Within r2SCAN+rVV10 with HSE06 band edges, a SiO$_2$ (110) (I$\bar{4}$2d)/tetragonal ZrO$_2$ (001) heterostructure is found to have a valence band offset of SiO$_2$ with respect to ZrO$_2$ of -0.799 eV and a conduction band offset of SiO$_2$ with respect to ZrO$_2$ of 1.34 eV.
Pd$_2$Si on a Ge (110) substrate was studied in r2SCAN with HSE06 band edges, where its electron injection barrier equals 0.629 eV and its hole injection barrier equals 0.0233 eV.